Q: What does r²SCAN shifted to the HSE06 gap give for potassium metaarsenate (space group P-1)?
A: The long-wavelength index of refraction is 1.60, the high-frequency relative permittivity is 2.55, the index of refraction at 589 nm is 1.61, the long-wavelength birefringence is 0.036, the Δn at 589 nm is 0.037 and the reciprocal dispersive power is 48.

Q: What does r²SCAN+rVV10 give for the Y-Rh-Bi compound Y6RhBi2 (space group P-62m)?
A: The minimum yttrium–rhodium bond distance d_min is 2.88 angstrom and the minimum yttrium–bismuth bond distance d_min is 3.26 angstrom.